Computed values

| Crystal | Case | Functional | Remark | Result |
|---|---|---|---|---|
| a-SiO2 slab with 4.1 surface OH per nm² | reaction O-H* + Ru(dmpd)2 → O-Ru(dmpd)* + Hdmpd (Ru(dmpd)2 = bis(2,4-dimethylpentadienyl)ruthenium), 1.45 nm² surface unit cell | r²SCAN+rVV10 | this method missed its lab check on barriers; a higher saddle may lie on the way; a lower path may exist; one patch of a glass that a learned potential made; the saddle may be that of another motion; the slab has a lower form | E_a from the adsorbed state 1.38 eV; E_TS relative to the separated reactants 0.10 eV |
| nitrogen substituting for oxygen in amorphous InGaZnO4 | O site, d(O–Ga) = 1.84, 1.88 Å and d(O–Zn) = 2.03 Å in the pristine structure, E_F = E_CBM, chemical potentials from ½N2 and ½O2 | HSE | a learned potential made the glass; not checked against measurements, and a related check on crystals missed; one site in one model | E_f (q = +1) 5.68 eV; E_f (q = -1) 3.89 eV |
| (OH + H)/Si(100)-(2×1) (one pair per dimer, all OH on one side of the row) | O atom (in CH4O2S, which has no bond to the surface; bonded to S) of reacted MeSO3H (split into CH4O2S (with no bond to the surface) and O (on Si)), adsorbed at a surface density of 0.85 × 10¹⁴ per cm² | PBEsol ΔSCF on r²SCAN+rVV10 geometries | not checked against measurements; other products may be lower | O 1s XPS chemical shift from O bound to S in gas-phase methanesulfonic acid (MSA) -3.12 eV |
| AlH3Cl adsorbed on Al/Sc-terminated Al3Sc(111) | - | rev-vdW-DF2 | some starts fell apart, so it may be short-lived | shortest Al–Sc bond length between adsorbate and surface 2.94 Å; shortest H–Sc bond length between adsorbate and surface 2.04 Å; shortest H–Al bond length between adsorbate and surface 1.97 Å; d(Al–Cl) in the adsorbate 2.14 Å; r_max(Al–H), adsorbate-internal bonds 1.82 Å |
| Al(CH3)2 adsorbed on Cu(111) | - | r²SCAN+rVV10//rev-vdW-DF2 | the same calculation in rev-vdW-DF2 missed its lab check | formation energy referenced to solid Al and gas-phase CH4 and H2 0.41 eV |
| the third transition state in the aqueous cleavage of the Si-O bond of Si(OSiH3)F2-OSiH3 (a cluster model of SiO2) by HF2⁻ with NH4⁺ | 3 further explicit waters, etchant at 1 mol/L, its parts already together, associative path; at this point: Si-O breaks | ωB97M-V/SMD//B3LYP-D4 | - | Si–O(leaving group) Wiberg bond index 0.05; IAO charge on the central Si atom 2.03 e; intrinsic atomic orbital (IAO) charge of the departing oxygen -0.90 e |
| the gas-phase dissociative ionization e⁻ + MoSCl2 → MoCl2⁺ + S + 2 e⁻ | - | CCSD(T)//ωB97X-D3(BJ) | not checked against measurements; some of this molecule's thresholds have a large triples correction | thermochemical threshold E_th(0 K) 13.30 eV |
| CHCHC(ads) → CHC(ads) + CH(ads) on Ru(0001) | - | harmonic transition-state theory on optB88-vdW//rev-vdW-DF2 | the same calculation in rev-vdW-DF2 missed its lab check on barriers | log10(k_1/s⁻¹), forward step, T = 200 °C 3.9; log10(k_1/s⁻¹), forward step, T = 300 °C 5.6; log10(k_1/s⁻¹), forward step, T = 400 °C 6.8; log₁₀(k_−1/s⁻¹), reverse step, per site with θ = 1 for each reacting adsorbate, T = 300 °C 2.4 |